DFT-r2SCAN gives an O atom (bonded to 3 In; 3.71 Å from the defect) at an O vacancy (charge +2; the missing O was bonded to 2 In and 1 Zn; nearest metals Zn at 2.8 Å, In at 2.9 Å, Zn at 3.2 Å, In at 3.3 Å and Ga at 3.6 Å) in reduced-density amorphous InGaZnO₄ (ρ = 5.53 g cm⁻³) (remark: not checked against measurements; a learned potential made the glass; without the cell's charged background, about 0.2 eV higher per unit of positive charge; with the core hole its sign may differ) an initial-state O 1s core-level binding energy shift relative to the O average in the defect-free film of -0.45 eV and an initial-state O 1s core-level binding energy shift relative to the same atom in the defect-free structure of 0.07 eV.